Simulation summary

We ran CCSD(T)//ωB97X-D3(BJ) on the gas-phase abstraction InF3 + CH3 → InF2 + CH3F (remark: the same calculation in ωB97M-V missed its lab check on activation energies; its basis overbinds saddles with such heavy atoms, so the barrier is probably too low) and found that its 298 K activation enthalpy for the doublet channel measured from the separated-reactant asymptote is 83.4 kJ mol⁻¹. We ran ωB97M(2)//PBE0-D3(BJ) on the gas-phase reaction La(iPr-fmd)3 + NH3 → La(NH2)(iPr-fmd)2 + HiPr-fmd (iPr-fmd: N,N'-diisopropylformamidinato) (remark: not checked against measurements; the saddle lies below the separated products; the barrier from the reactants' complex may be much higher) and found that its Δ‡H (one step, 298 K, from separated reactants) is 3.9 kJ mol⁻¹. We ran ωB97M-V//ωB97X-D3(BJ) on the gas-phase reaction HfCl4 + Si(OH)(OSiH3)3 → Hf(OSi(OSiH3)3)Cl3 + HCl (second reactant: a molecular model of a lone silanol; surface modeled: silica) (remark: not checked against measurements; the saddle lies below the separated products; another of the model's groups binds in the highest saddle, which may lie too low) and found that its Δ‡H at 298 K (singlet PES, referenced to separated reactants) is -29.1 kJ mol⁻¹. We ran ωB97M-V on the gas-phase reaction GeH3Br → GeH2 + HBr (remark: not checked against measurements) and found that its enthalpy of activation at 298 K (one step) is 215.4 kJ mol⁻¹, its ΔG‡ (298 K, 1 bar), one step is 211 kJ mol⁻¹, its ΔG‡ (500 K, 1 bar), one step is 208 kJ mol⁻¹, its ΔG‡ (700 K, 1 bar), one step is 205 kJ mol⁻¹ and its entropy of activation at 298 K and 1 bar (one step) is 15 J/(mol K). When the gas-phase silylation WF6 + SiH2Cl2 → W(SiHCl2)F5 + HF is calculated with PBE0-D3(BJ)//ωB97X-D3(BJ) (remark: not checked against measurements), the Δ‡H at 298 K (singlet PES, referenced to separated reactants) is 199.8 kJ mol⁻¹. We ran r2SCAN-D4//PBE0-D3(BJ) on the gas-phase reaction Hf(MeCp)2Me(OMe) + NH3 → Hf(MeCp)Me(NH2)(OMe) + MeCpH (remark: not checked against measurements; the barrier from the reactants' complex may be much higher) and found that its Δ‡H (one step, 298 K, from separated reactants) is 111.5 kJ mol⁻¹. We ran r2SCAN-D4//ωB97X-D3(BJ) on the gas-phase oxidative-addition pathway from RhCl(CO) + CH3OH to RhH(CH3O)Cl(CO) (remark: the same calculation in ωB97M-V missed its lab check on activation energies) and found that its Δ‡H at 298 K (singlet PES, referenced to separated reactants) is -15.2 kJ mol⁻¹. We ran CCSD(T)//ωB97X-D3(BJ) on H + ZrF4 → HF + ZrF3 (abstraction, gas phase) (remark: the same calculation in ωB97M-V missed its lab check on activation energies; its basis overbinds saddles with such heavy atoms, so the barrier is probably too low) and found that its 298 K activation enthalpy for the doublet channel measured from the separated-reactant asymptote is 95.4 kJ mol⁻¹.